[DFT (r2SCAN)] Ta4N5 (space group I4/m, #87), bound H–vacancy pair, with the vacancy on the N site,, lowest in energy of the symmetry-distinct N sites, H–Ta coordination number 5: closest H-Ta contact = 2.02 angstrom, H–vacancy distance (vacancy on the nearest ideal N site) = 0.24 angstrom
[DFT (r2SCAN)] TaTiN2 (space group I41/amd, #141), H at an interstitial site, lowest-energy site, H coordinated by 2 Ta, 2 Ti and 4 N (remark: the real crystal is probably full of vacancies, unlike this ideal one): closest H-Ta contact = 1.80 angstrom, closest H-Ti contact = 1.80 angstrom, closest H-N contact = 1.99 angstrom, distance from H to the nearest ideal N lattice site = 1.83 angstrom